DFT results

Calculations on vacancy-compensated Ba-doped Hf0.5Zr0.5O2 (monoclinic, P21/c) with 9.38% Ba on cation sites and 4.69% vacancies on O sites (0 GPa, Zr15Hf14Ba3O61 quasirandom supercell, single configuration) with r2SCAN+rVV10 yield an average Bader charge per Ba atom of 1.55 e, an average Bader charge per Hf atom of 2.71 e, an average Bader charge per Zr atom of 2.67 e and an average Bader charge per O atom of -1.35 e.
Calculations on an O atom (bonded to 2 In and 1 Zn at 1.90 to 2.11 Å) in amorphous In-Ga-Zn oxide (In:Ga:Zn = 1:3:6) (defect-free, quenched sample 3) with LAK on r2SCAN geometries (remark: such values missed their lab check; a learned potential made the glass) yield a NQCC C_Q for ¹⁷O of 5.44 MHz.
Calculations on cyclo[CCH(O)CH2CHCHCH]* + O* → cyclo[CCH(O)CHCHCHCH]* + OH* on Ru(10-11) with RPBE//rev-vdW-DF2 (remark: not checked against measurements) yield a reaction energy at infinite separation of the adsorbed species of 0.23 eV.
With r2SCAN+rVV10, we obtain for the surface formed by adsorbing HCl on bare InP(110) at an areal density of 6.1 nm⁻² (1.47 nm² slab cell) (remark: a rebuilt layer, which a real surface needn't reach) a mean Bader charge before modification of surface P bonded to 1 H of the added atoms of -0.86 e, a q_P from Bader analysis, averaged over surface P with 1 bonded added H, after modification of -0.13 e, a mean interatomic distance, prior to modification, along the P–In back bonds that stay intact, for surface P binding 1 added H of 2.535 Å and a dbb(P–In), mean over intact back bonds, after modification, surface P bonded to 1 added H of 2.544 Å.
With optB88-vdW//rev-vdW-DF2, we obtain for ligand loss from Al(CH3CH(CH2)CH3)2Cl* to give Al(CH3CH(CH2)CH3)Cl* and CH3CH(CH2)CH3* on aluminum/cobalt-terminated CoAl(110) (remark: the same calculation in rev-vdW-DF2 missed its lab check; no saddle, as the path falls straight to the products) an energy of the highest point on the proposed path relative to the adsorbed reactant of 0.12 eV and a peak energy of the proposed reaction pathway with respect to the gaseous reactant of -2.00 eV.
Calculations on V_O near the a-HfO2/a-InGaZnO4 interface (depth in a-InGaZnO4 = 1.0 Å, relative to interface 1) with HISS (remark: one site in one model; one charge is only metastable; the glass itself may hold the carrier; includes a wider rearrangement of the stack; a lower structure may be missing; the same calculation in HSE06 missed its lab check) yield a thermodynamic charge-state transition energy (+2/0) measured from the valence band top of amorphous InGaZnO4 of 4.20 eV.
With LDA on r2SCAN+rVV10 geometries, we obtain for an unsupported 12-cation-layer Hf0.5Zr0.5O2 (-101) slab cleaved from the monoclinic P21/c phase (bare, with alternating planes of hafnium and zirconium) (remark: not checked against measurements) a surface energy σ (mean of both faces) of 1.63 J/m2, an energy with respect to the bulk monoclinic (P21/c) phase of 296.6 meV per cation and an absolute vacuum-level difference between the two surfaces of 0.01 eV.
With LAK on r2SCAN geometries, we obtain for an In atom (neighbours O at 2.04, 2.06, 2.07 and 2.08 Å; nearest metal Ga at 2.93 Å; 2.25 Å from the defect) at an O vacancy (charge +1; the missing O was bonded to 3 In; nearest metals In at 2.0 Å, In at 2.2 Å, In at 2.3 Å, In at 3.1 Å and In at 3.6 Å) in amorphous In-Ga-Zn-O (In:Ga:Zn = 10:1:1) (remark: a learned potential made the glass; it may ionize in a larger cell; this form is never the stable one in HSE06) a s-orbital spin population in the atom's PAW sphere of 0.010 electrons, a p spin population ρp inside the atom's PAW sphere of 0.013 electrons and a d-projected spin population within the atomic PAW sphere of 0.007 electrons.
Calculations on the isolated neutral Na–Mg diatomic system (lowest potential curve found, separated-atom asymptote set to zero) with scalar-relativistic Hartree-Fock (remark: not checked against measurements) yield a pair interaction energy at an interatomic distance of 0.35 Å of 909.7 eV, a pair interaction energy at an interatomic distance of 0.4 Å of 647.5 eV, a pair interaction energy at an interatomic distance of 0.45 Å of 477.3 eV, a pair interaction energy at an interatomic distance of 0.5 Å of 364.5 eV, a pair interaction energy at an interatomic distance of 0.6 Å of 235.9 eV and a pair interaction energy at an interatomic distance of 0.7 Å of 159.3 eV.
With transition-state theory on HSE06-D3(BJ)//r2SCAN+rVV10, we obtain for the reaction Ge-H* + GeH4 → Ge-GeH3* + H2 on Ge(100)-(2×1):H with one H per dimer atom (supercell area 1.28 nm², p_gas = 10 Pa) (remark: r2SCAN+rVV10 missed its lab check on sticking probabilities; other bonds change too) an Arrhenius activation energy at 250 °C, relative to the adsorbed state of 1.83 eV, a log10 of the rate constant from the adsorbed state in s⁻¹ at 250 °C of -5.5, a log10(k_rev/s⁻¹) at 250 °C of -11.0 and a log10 of the reactive sticking coefficient at 250 °C of -17.5.
With HSE06+D3(BJ)//r2SCAN+rVV10, we obtain for a single Co adatom on Si(100)-(2×1), with one NH2 and one H on each dimer, and every NH2 on the same side of the row (adsorbate–surface reactions permitted) (remark: the same calculation in r2SCAN+rVV10 missed its lab check; an atom lies within the surface; it reacts with the surface, and a lower structure may well be missing) an energy required to remove the adatom from the surface to vacuum as a free atom of 2.28 eV.
Calculations on a Ga atom (bonded to 4 O at 1.83 to 1.89 Å) (the higher in coupling of 2 such) in amorphous In-Ga-Zn-O (In:Ga:Zn = 3:1:1) (quenched sample no. 1, free of defects) with r2SCAN with semicore states (remark: such values missed their lab check; a learned potential made the glass) yield a ⁷¹Ga quadrupolar coupling constant C_Q of 24.4 MHz.